Simulation summary

## B6PoO12 [R-3]
r2SCAN+rVV10 results
shear modulus: 23 GPa
Young's modulus (Y): 54 GPa

## Tl2TeCl6 [Fm-3m]
r2SCAN+rVV10 results
shear modulus: 10 GPa
Young's modulus (Y): 27 GPa

## LiCs2SbCl6 [Fm-3m]
HSE06 results
calculated Eg^dir: 4.16 eV
calculated SOC-corrected band gap: 3.53 eV

## CsCl-type LuPd [Pm-3m], (110) surface
r2SCAN+rVV10 results
work function Φ: 3.56 eV

## FeNi5Ga2 [P4/mmm]
r2SCAN results
shear modulus: 88 GPa
Young's modulus (Y): 228 GPa

## Cu24Al7Pb [Fm-3m], (111) surface
r2SCAN results
surface formation energy: 1.51 J/m2

## Zr5Mg4 [P63/mmc]
r2SCAN results
mean atomic volume: 22.6 Å³/atom

## beta-Ag2Te [P21/c]
r2SCANh results
net magnetic moment μ: 0.00 Bohr magnetons per atom

## SnPbSr2Te4 [R-3m]
r2SCAN results
mean atomic volume: 36.0 Å³/atom

## Ga2Ni6Ho3 [Im-3m]
r2SCAN results
bulk modulus K: 114 GPa

## RbPaBr6 [R-3m]
vdW-DF-cx results
net magnetic moment μ: 0.00 Bohr magnetons per atom

## Re2La2Ca2O9 [P321]
HSE06 results
mean atomic volume: 13.9 Å³/atom